RPBE//rev-vdW-DF2 run on reaction NbH2(Cp)* → NbH(Cp)* + H* on Si-terminated NbSi2(10-12) (remark: the surface itself rearranges) finished: reaction barrier measured from the adsorbed reactant = 0.07 eV
r2SCAN+rVV10//rev-vdW-DF2 run on reaction Mo(CH2CHCH2)Cp(CO)2* → Mo(cyclo[CCHCHCHCH])(CH2CHCH2)(CO)2* + H* on Mo(110) precovered with 2.9 CH2CHCH2 per nm², 1.75 nm² cell (remark: the same calculation in rev-vdW-DF2 missed its lab check on clean surfaces' barriers; the layer rearranges into a higher form than its reference, and a lower one may exist; an adsorbed state may be short-lived; the search may have missed a lower arrangement of the layer) finished: reaction barrier measured from the adsorbed reactant = 1.22 eV